Computed values

Calculations on Si at the Σ5 (310)[001] symmetric tilt grain boundary in bcc W (interstitial, 6.3 solute atoms per nm²) with r2SCAN meta-GGA (remark: the solute changed the boundary's structure) yield a shortest silicon-tungsten distance of 2.47 angstrom, a net Bader charge of the Si solute atom of -0.58 e and an expansion normal to the boundary relative to the clean boundary of 0.50 angstrom.